{"compound": "ZnBr₃", "space_group": "C2", "method": "WC", "remark": "without LO-TO splitting", "highest Γ-point phonon frequency [cm^-1]": 230}
{"compound": "Si₄GeSn₃", "space_group": "Cmm2", "system": "under biaxial strain of +4.5% in the (001) plane, other dimensions fixed", "method": "DFT-r2SCAN", "remark": "without LO-TO splitting", "highest Γ-point phonon frequency [cm^-1]": 378}
{"compound": "magnesium peroxide (MgO₂)", "space_group": "Pa3̄", "system": "under biaxial strain of -1.5% in the (001) plane, other dimensions fixed", "method": "DFT-r2SCAN", "remark": "without LO-TO splitting", "highest Γ-point phonon frequency [cm^-1]": 926}
{"compound": "Cd2Al2O5", "space_group": "R3m", "method": "DFT-PBEsol", "remark": "without LO-TO splitting", "highest Γ-point phonon frequency [cm^-1]": 675}
{"compound": "hexagonal osmium monoboride", "method": "DFT-r2SCAN", "remark": "without LO-TO splitting", "highest Γ-point phonon frequency [cm^-1]": 585}
{"compound": "Na₂TaBiO₆", "space_group": "R3", "system": "under 8 GPa", "method": "DFT-r2SCAN", "remark": "without LO-TO splitting", "highest Γ-point phonon frequency [cm^-1]": 874}
{"compound": "half-Heusler HfNiPb", "method": "DFT-r2SCAN", "remark": "without LO-TO splitting", "highest Γ-point phonon frequency [cm^-1]": 214}
{"compound": "CsRbCa₂AsSb", "space_group": "P4mm", "method": "DFT (LDA)", "remark": "without LO-TO splitting", "highest Γ-point phonon frequency [cm^-1]": 218}